{"compound": "Hf2TiSiO8", "space_group": "Imm2, no. 44", "method": "PBEsol", "remark": "doubtful: the cell and its end members may not have kept one structure", "ΔE_mix vs. Immm TiSi3O8 and Immm Hf3TiO8 [meV per atom]": 54.67}